| compound | symmetry | functional | computed absorption threshold measured from the band-gap energy [eV] | E<sub>onset</sub> (direct absorption, α = 10/μm) [eV] | linear absorption coefficient (direct transitions, 589 nm) [per μm] | maximum theoretical PV efficiency for a 0.5-micrometer-thick absorber (direct absorption only) [%] |
|---|---|---|---|---|---|---|
| Rb<sub>2</sub>NaHgF<sub>6</sub> | I4/m | r²SCAN shifted to the HSE06 gap | 0.09 | 1.56 | 0.052 | 21.0 |
| BeSnAsP | I2<sub>1</sub>2<sub>1</sub>2<sub>1</sub> | r²SCAN shifted to the HSE06 gap | 0.78 | 2.60 | 0.72 | 12.7 |
| BaNpS<sub>3</sub> | Pnma | r²SCAN+rVV10 shifted to the HSE06 gap | 0.21 | 2.73 | 0.00 | 15.1 |
| La<sub>5</sub>AcN<sub>6</sub> | C2/m | r²SCAN shifted to the HSE06 gap | 0.22 | 1.10 | 17 | 20.8 |
| Ag<sub>2</sub>HgSnS<sub>4</sub> | Pmn2<sub>1</sub> | r²SCAN+rVV10 shifted to the HSE06 gap | 0.07 | 2.48 | 7.8 | 29.6 |
| La<sub>3</sub>CuO<sub>6</sub> | Cmc2<sub>1</sub> | r²SCAN shifted to the HSE06 gap | 0.11 | 2.73 | 0.00 | 16.2 |
| Sr<sub>4</sub>Th<sub>3</sub>ZrN<sub>8</sub> | R-3m | r²SCAN shifted to the HSE06 gap+SOC | 0.15 | 2.30 | 7.2 | 28.9 |
| C<sub>10</sub>H<sub>12</sub>Cl<sub>2</sub>CuO<sub>6</sub> | C2/c | r²SCAN+rVV10 shifted to the HSE06 gap | 0.11 | 3.00 | 0.0055 | 11.9 |
| Cu3ScTe3 | R-3 | r²SCAN shifted to the HSE06 gap | 0.35 | 1.68 | 27 | 23.1 |
| Tl<sub>3</sub>Sb<sub>2</sub>AsTe<sub>6</sub> | C2/m | r²SCAN+rVV10 shifted to the HSE06 gap | 0.45 | 1.22 | 130 | 8.6 |
| BaSn<sub>2</sub>O<sub>3</sub> | C2/m | r²SCAN+rVV10 shifted to the HSE06 gap | 0.92 | 2.39 | 1.8 | 12.5 |
| CaGa<sub>2</sub>MoO<sub>6</sub> | C2/c | r²SCAN+U shifted to the HSE06 gap | 0.04 | 3.74 | 0.39 | 7.4 |
| AcVO<sub>3</sub> | Imma | r²SCAN+U shifted to the HSE06 gap | 0.05 | 2.84 | 0.00 | 8.3 |
| KBaPSe4 | Pnma | r²SCAN+rVV10 shifted to the HSE06 gap | 0.37 | 3.71 | 0.16 | 12.2 |
| K<sub>2</sub>Cu<sub>2</sub>PaTe<sub>4</sub> | C2/m | r²SCAN+rVV10 shifted to the HSE06 gap | 0.72 | 2.43 | 3.2 | 20.1 |
| Tl<sub>3</sub>ScPu<sub>2</sub>Se<sub>6</sub> | C2/m | r²SCAN+rVV10 shifted to the HSE06 gap | 0.07 | 2.85 | 2.6 | 21.8 |